Calculated properties

## monoclinic Pb₃ZnSTe₂Se (Pm)
HSE12 results
energy of mixing from Pb3ZnSTe3 and Pb3ZnSSe3 in the Amm2 structure: 11.83 meV/atom